Computed values

Crystal & Symmetry & Theory & C_abs/V of a small sphere in water (400–700 nm) [μm²/μm³] & C_abs/V of a small sphere in water (700–1350 nm) [μm²/μm³] \\
\hline
MgAg2Au2Ga & Pmc21, #26 & r2SCAN meta-GGA & 17 & 2.1 \\
BaCu2Sb2 & I4/mmm, #139 & r2SCAN meta-GGA & 17 & 5.2 \\
ZrRuGa2 & P21/m, #11 & r2SCAN meta-GGA & 13 & 5.1 \\
La6CoRu2Au & R3, #146 & r2SCAN meta-GGA & 14 & 4.5 \\